{"compound": "Rb₃GdAs₂S₈", "space_group": "C2/c", "method": "r2SCAN+rVV10", "net magnetization [Bohr magnetons per atom]": 0.50}
{"compound": "Ta₆Fe₅Co", "space_group": "Immm", "method": "r2SCAN", "net magnetization [Bohr magnetons per atom]": 0.56}